Calculated properties

Calculations on an isolated pair of neutral V and Rb atoms (lowest electronic state found, spin-unrestricted) with scalar-relativistic r²SCAN yield a net number of unpaired spins (1.2 Å apart) of 4, a net number of unpaired spins (1.3 Å apart) of 4, a net number of unpaired spins (1.4 Å apart) of 4, a net number of unpaired spins (1.5 Å apart) of 4, a net number of unpaired spins (1.6 Å apart) of 4 and a net number of unpaired spins (1.8 Å apart) of 4. With dielectric-dependent range-separated hybrid r²SCAN, we obtain for Br_Se in free-standing monolayer InSe (remark: depends on the cell's size; such values missed their lab check) a transition level above valence band (0/-1) of 2.38 eV, a transition level below conduction band (0/-1) of 0.80 eV and a transition level relative to the vacuum level (0/-1) of -4.57 eV. Calculations on the reaction TaF5* + AlCl2* → TaF4* + AlCl2F* on Al-terminated Al3Ta(110) with rev-vdW-DF2 yield a Ta-F distance in the transition state (breaking bond) of 2.52 Å, a F-Al distance in the transition state (forming bond) of 2.57 Å, a magnitude of the transition state's imaginary frequency (rigid slab) of 149 cm-1, a net Bader charge on the adsorbate in the transition state of -2.59 e and a zero-point correction to the forward barrier of -0.01 eV. With transition-state theory on optB88-vdW//r²SCAN+rVV10, we obtain for tetrakis(dimethylamido)hafnium adsorbed on a full inhibitor layer of C6H6 (bound by C6H6 → C6H5* + ½ H2; 2.7 per nm²) on bare (110) face of tungsten (lateral cell area 1.48 nm², under 10 Pa of gas) (remark: not checked against measurements; with estimated vibrations) a log10 of the equilibrium fractional coverage by the intact molecule, ignoring reactions (250 °C) of -5.7. Calculations on the Al_Si–Al_Si pair in diamond cubic silicon [Fd-3m, no. 227] (charge -1, spin 1/2, about D3d symmetry, nucleus: Si with 3 Si at 2.34 to 2.35 Å and 1 Al at 2.40 Å, 2.4 Å from the atom with the most spin, mean of 6 alike) with r²SCAN on HSE06 geometries yield a net spin on the atom (in its Voronoi cell) of 0.025 electrons. With r²SCAN+rVV10, we obtain for SiCl4 adsorbed on OH-terminated amorphous InGaZnO4 (6.9 OH nm⁻²) (molecularly adsorbed at 0.86 per nm²) (remark: one small patch, and a learned potential made the glass; the surface is metastable, as it has a lower form; at best metastable, as a reacted form is lower in r2SCAN+rVV10) a net Bader charge on the adsorbate of 0.07 e and a vacuum level shift on adsorption of 0.73 eV. With rev-vdW-DF2, we obtain for AlBr2 adsorbed at the Al-terminated γ-TiAl(110) surface a net Bader charge on the adsorbate of -0.79 e, a work function change on adsorption (one adsorbate per 1.37 nm²) of 0.30 eV and a highest harmonic wavenumber of the adsorbate of 342 cm-1. With r²SCAN + Boltzmann transport with a constant mean free path, we obtain for CsCl-type AlPd (r2SCAN-relaxed structure) (remark: not checked against measurements) a transverse orbital magnetoresistance Δρ/ρ (averaged over three axes, with field times mean free path at 100 T nm) of 0.61 %, a transverse orbital magnetoresistance Δρ/ρ (averaged over three axes, with field times mean free path at 1000 T nm) of 14 %, a longitudinal orbital magnetoresistance Δρ/ρ (averaged over three axes, with field times mean free path at 100 T nm) of 0.13 % and a longitudinal orbital magnetoresistance Δρ/ρ (averaged over three axes, with field times mean free path at 1000 T nm) of 5.4 %. With r²SCAN+rVV10, we obtain for bis(ethylcyclopentadienyl)ruthenium adsorbed on a full inhibitor layer of 1,2-ethanedithiol (bound by ethanedithiol → C2H5S2* + ½ H2; 3.2 per nm²), less one molecule per cell, on bare (0001) face of ruthenium (A = 1.57 nm² per cell) a shortest distance from the molecule's H to the surface's Ru of 2.97 Å, a height of the precursor's Ru above the undisturbed layer's top heavy atom of 1.4 Å and a net Bader charge of the adsorbed molecule of -0.09 e. Calculations on tricarbonyl(trimethylenemethane)ruthenium adsorbed on a full inhibitor layer of 2,2,6,6-tetramethyl-3,5-heptanedione (enol) (bound by Hthd + NH2* → C11H19O2* + NH3; 1.7 per nm²), less one molecule per cell, on amorphous Si3N4 with 4.3 NH2 and 4.3 NH per nm² (1.16 nm² cell) with transition-state theory on HSE06-D3(BJ)//r²SCAN+rVV10 (remark: not checked against measurements; one patch of a glass that a learned potential made; the reference layer relaxed to a lower form; the slab has a lower form; with estimated vibrations) yield a Arrhenius activation energy of molecular desorption (250 °C) of 0.68 eV, a log10 of the rate constant of molecular desorption in s⁻¹ (150 °C) of 9.5, a log10 of the rate constant of molecular desorption in s⁻¹ (250 °C) of 11.0 and a log10 of the rate constant of molecular desorption in s⁻¹ (350 °C) of 12.1. Calculations on S_i diffusion in hafnium oxide [Pca2_1, no. 29] (path: the lowest for long-range travel along one line, charge -2) with hybrid DFT (HSE06) (remark: not checked against measurements) yield a migration barrier of 1.04 eV. Calculations on Y,H-codoped polar orthorhombic Hf0.5Zr0.5O2 (Pca2₁) with Y on 3.12% of cation sites and H on 1.56% of anion sites (zero external stress, random alloy modelled by one Zr16Hf15YO63H SQS) with r²SCAN+rVV10 yield a mean Born effective charge of Y of 3.90 e, a mean Born effective charge of Hf of 5.24 e, a mean Born effective charge of Zr of 5.31 e, a mean Born effective charge of O of -2.64 e and a mean Born effective charge of H of -0.95 e. With DFT (r2SCAN), we obtain for F migration by the vacancy mechanism in beta-Ga2O3 [C2/m] (path: the lowest for long-range travel along one line, on O's site, paired with a vacancy of O, charge +1) (remark: not checked against measurements) a migration barrier of 3.34 eV. Calculations on the Si-terminated C54 TiSi2(111) slab with Ge substituted at one Si site 3.1 Å below the surface (indexed with a < b < c) with RPBE on rescaled rev-vdW-DF2 geometries (remark: the same calculation in rev-vdW-DF2 missed its lab check on pure metals; the clean surface is partly reconstructed) yield a substitution energy (Ge taken from solid Ge, Si returned to solid Si) of 0.35 eV and a segregation energy (from the like site 4.4 Å deep, negative if this site is favored) of 0.00 eV. Calculations on the Si_Mo defect in 3R-molybdenum disulfide with r²SCAN+rVV10 with HSE06 band edges yield a zero phonon line (hole capture at charge -2) of 0.76 eV, a relaxation energy (hole capture at charge -2) of 0.03 eV and an emission width at 300 K (hole capture at charge -2) of 0.09 eV. Calculations on the bimolecular gas-phase insertion step SiH2 + TaF5 → Ta(SiH2F)F4 with ωB97X-D3(BJ) yield a Ta-F distance (reacting bond in the first reactant) of 1.85 Å, a Ta-F Mayer bond order (reacting bond in the first reactant) of 1.07 and a Hirshfeld charge on the Ta in the first reactant of 1.04 e. With r²SCAN on HSE06 geometries, we obtain for the Va_O defect in hafnium silicate [I4_1/amd, no. 141] (charge -3, spin 1/2, about Cs symmetry, nucleus: Hf with 8 O at 2.09 to 2.38 Å, 5.79 Å from the atom with the most spin) (remark: the state is in doubt) a net spin on the atom (in its Voronoi cell) of 0.015 electrons. With B2GP-PLYP-D3(BJ)//ωB97X-D3(BJ), we obtain for the gas-phase ion-pair formation e⁻ + 1,4-C6H4F2 → C6H4F⁺ (SMILES Fc1cc[c]cc1) + F⁻ + e⁻ (parent molecule: 1,4-difluorobenzene) (remark: not checked against measurements) a thermochemical threshold energy at 0 K of 10.57 eV. Calculations on the gas-phase dissociation TeMe(SMe) → Te(SMe) + CH3 with CCSD(T)//ωB97X-D3(BJ) (remark: not checked against measurements) yield a bond dissociation energy at 0 K of 2.14 eV. With ωB97M-V/SMD//B3LYP-D4, we obtain for the reaction in water of the HF2⁻ anion with the silicon nitride model compound Si(NH2)3-NHSi(NH2)3 to break the Si–N bond (1 M etchant, 3 more waters treated explicitly, associative channel) (remark: this method missed its lab check; in ωB97M-V/SMD it lies below a neighboring minimum, so is no barrier from that side) a Gibbs energy of the second transition state relative to the separated reactants (H transfer, 25 °C) of 22.3 kJ/mol. With PBE0-D3(BJ)//ωB97X-D3(BJ), we obtain for the gas-phase ion-pair formation e⁻ + Hf(OEt) → Hf⁺ + OEt⁻ + e⁻ (remark: not checked against measurements; an atom's spin-orbit lowering may be too small) a thermochemical threshold energy at 0 K of 10.18 eV. Calculations on atomic sulfur adsorbed on the (111) surface of copper [Fm-3m, no. 225] (step-bound S* with 2 Cu(edge), 1 Cu(foot) and 2 Cu(terrace) as bonded neighbors, 1 S* per 7.6 Å of close-packed B step (triangular microfacet), unreconstructed vicinal (332), 11.7 Å terraces) with r²SCAN+rVV10 on rescaled PBEsol geometries (remark: not checked against measurements) yield an energy relative to its best terrace site of -0.30 eV. With ωB97M-V//ωB97X-D3(BJ), we obtain for the gas-phase dissociation SnH(SiH3)⁺ (rearranged) → SnH + SiH3⁺ (remark: not checked against measurements) a dissociation energy at 0 K of 2.83 eV. With optB88-vdW//rev-vdW-DF2, we obtain for SiClOCH(CH2N(CH3)2)(CH3)* → SiOCH(CH2N(CH3)2)(CH3)* + Cl* on the Ni-terminated δ-Ni2Si(100) surface (b < a < c) (remark: the same calculation in rev-vdW-DF2 missed its lab check; the barrier may be far too high, as the path may not begin at the reactant's lowest pose) an activation barrier from the adsorbed reactant of 0.54 eV. Calculations on calcium-on-silicon-site plus silicon monovacancy pair in calcium monosilicide [Cmcm, no. 63] with RPBE (remark: not checked against measurements; uses lower magnetic states in which it wasn't relaxed) yield a binding energy (positive if they attract) (Si vacancy and Ca on Si's site) of 1.01 eV. With RPBE ΔSCF on r²SCAN+rVV10 geometries, we obtain for a C atom (bonded to 3 H and C; one of 3 alike) of intact adsorbed AlEt3 on clean RuAl(110) (coverage = 1.00/nm2) (remark: not checked against measurements) a core-level C 1s binding-energy shift (relative to C bonded to 3 H and C in gaseous AlEt3, after adding the adsorbate-free surface's work function) of -1.59 eV. With HISS, we obtain for H_i defect in amorphous In-Zn oxide, cation ratio In:Zn = 5:1 (simulation cell of 174 atoms, sample ID 5) (remark: a learned potential made the glass; not checked against measurements) a transition level below conduction band (+1/-1, between each charge's most stable site, counting only the hydride at -1) of -0.90 eV and a transition level below conduction band (+1/-1, between each charge's most stable site) of -0.44 eV. Calculations on the Zn_Ta defect in B-tantalum pentoxide with DD-RSH-CAM (remark: the carriers may be the host's own; a charge may not be stable; a further charge may be stable) yield a highest stable charge of 3 e. With DFT (LDA), we obtain for polar orthorhombic (Pca21) HfO2 with Ta on 12.5% of the cation sites and N on 6.25% of the anion sites (stress-free, one quasi-random Hf28Ta4O60N4 cell, uniform polarization reversal with oxygen crossing the cation planes, through Pbcm) (remark: not checked against measurements) a switching barrier of 152.9 meV per formula unit, an energy of the reversed state relative to the start, with the dopants left in place of 3.3 meV per formula unit and a spontaneous polarization (half the charge switched along c) of 67.0 μC/cm². Calculations on Ge–O bond cleavage in GeCl3-OGeH3 (a cluster model of GeO2) by HF2⁻ in aqueous solution (1 M etchant, 3 more waters treated explicitly, associative channel) with ωB97M-V/SMD//B3LYP-D4 (remark: this method missed its lab check; the change with temperature is unreliable; rough, as its top isn't a saddle) yield a Gibbs energy barrier at 80 °C (largest rise from the reactants or any minimum reached first) of 49.2 kJ/mol and a log10 of the Eyring rate per bond in s⁻¹ (80 °C, 1 mol/L of etchant) of 5.6. With r²SCAN + SOC + Boltzmann transport with a constant mean free path, we obtain for GaNiLu [Pnma, no. 62] (r2SCAN-relaxed structure, b < a < c) (remark: not checked against measurements) a transverse orbital magnetoresistance Δρ/ρ (averaged over three axes, with field times mean free path at 100 T nm) of 2.9 %, a transverse orbital magnetoresistance Δρ/ρ (averaged over three axes, with field times mean free path at 1000 T nm) of 59 %, a longitudinal orbital magnetoresistance Δρ/ρ (averaged over three axes, with field times mean free path at 100 T nm) of 1.1 % and a longitudinal orbital magnetoresistance Δρ/ρ (averaged over three axes, with field times mean free path at 1000 T nm) of 18 %. With DFT (r2SCAN), we obtain for the 105 O atoms in amorphous In-Ga-Zn-O (In:Ga:Zn = 10:1:1) (pristine, quenched model 4) (remark: not checked against measurements; a learned potential made the glass) a mean initial-state O 1s binding-energy shift (of the 40 bonded to 4 In, relative to the mean of all) of 0.05 eV.